First-principles data

compound, space group, theory, calculated direct gap Eg^dir [eV]
CsLaCdS3, Cmcm, HSE06, 3.64
GdMnTeO6, C2/c, HSE06, 3.28